Computed values

Mo4V (space group C2/m), (001) surface, 10.7 Å thin film; PBEsol; theoretical band gap: 0.00 eV
BiInTl2Br6 (space group R3); LDA; theoretical widest gap near the Fermi level: 1.528 eV; theoretical gap between filled and empty levels: 1.528 eV
C (space group Fd-3m), Ga substituting for C, 1 in 54; r2SCAN; lattice constant a: 3.606 Å
Zr2TiGa2 (space group P4/mbm); HSE06; density of states within about 0.2 eV of the Fermi level: 0.342 states/eV per atom; spin polarisation near the Fermi level: 21.27 %; largest spin moment on one atom: 1.340 μB
Al3Ni2IrY3 (space group P-62m), (10-10) surface, 18.1 Å thin film; HSE06; density of states within about 0.2 eV of the Fermi level: 0.669 states/eV per atom
FeB4 (space group Pnnm), (010) surface, 7.9 Å film; r2SCAN; density of states within about 0.2 eV of the Fermi level: 0.298 states/eV per atom; spin polarisation near the Fermi level: -33.41 %; largest spin moment on one atom: 1.085 μB
AlNi2Pt6 (space group C2/m), (100) surface, 8.1 Å thin film; PBEsol; magnetic moment: 0.24 μB/atom
NiS2 (space group P21/c), sheet, 1 layer; PBEsol+DMFT; largest lasting moment of a d shell in the paramagnet: 0.012 μB; largest instantaneous moment of a d shell: 0.953 μB